Computed values

Within LDA, the (11-20) surface of AgZnGa [P3m1] (5.8 Å film) is found to have a calculated band gap Eg of 0.00 eV. GaBaGe [P-6m2] was studied in HISS+SOC, where its calculated band gap Eg equals 0.00 eV.